Calculated properties

Sc3Cu2Al7 [C2/m], neutral Al vacancy (6-fold site), 36-atom cell, from the pure elements by PBEsol → E_f 1.70 eV
Y₂Au₃Al₄Sn [P-4m2, tetragonal], point defect Al_Y⁰, 40-atom cell, chemical potentials of the pure elements by LDA (remark: doubtful: it includes the strain energy of another functional's geometry) → E_f 3.53 eV
HfNiSi [R-3m, rhombohedral], point defect Hf_Ni⁰ (7-fold site), 36-atom cell, chemical potentials of the pure elements by PBEsol → E_f 5.26 eV
BiGaO₃ [P2₁/c, monoclinic], point defect Va_Ga⁰, 40-atom cell, chemical potentials of the pure elements by HSE06 → E_f 8.20 eV